Computed values

Y3InN [Pm-3m] by r2SCAN meta-GGA => volume per atom 22 Å^3/atom
Pb2Hg4Se3S3 [P1], +1% biaxial strain in the (001) plane by GW (G₀W₀@HSE06) => calculated electronic band gap 2.2 eV